DFT results

Within hybrid DFT (HSE06), a missing Al atom paired with a Zr atom occupying an Al lattice site in w-aluminum nitride (charge -1, spin 1/2, about C1 symmetry, nucleus: Al with 4 N at 1.88 to 1.90 Å, 4.6 Å from the atom with the most spin) (remark: the isotropic part lacks core polarization) is found to have a ²⁷Al Fermi contact coupling A_iso of 5.40 MHz and a ²⁷Al anisotropic hyperfine constant b (A∥ = a + 2b) of 1.11 MHz.

Within hybrid DFT (HSE06), a N atom occupying an O lattice site paired with a Hf atom occupying an Al lattice site in θ-aluminum oxide (C2/m) (charge -1, spin 1/2, on the Al site with 6 O at a mean 1.93 Å and the O site with 4 Al at a mean 1.93 Å, about Cs symmetry, nucleus: Al with 6 O at 1.80 to 1.97 Å, 3.06 Å from the atom with the most spin, mean of 2 alike) (remark: the isotropic part lacks core polarization) is found to have a ²⁷Al Fermi contact coupling A_iso of 61.8 MHz and a ²⁷Al anisotropic hyperfine constant b (A∥ = a + 2b) of 1.74 MHz.